First-principles data

GaPd2KSe4 (space group P4/nmm, tetragonal); HSE06; calculated electronic band gap: 1.08 eV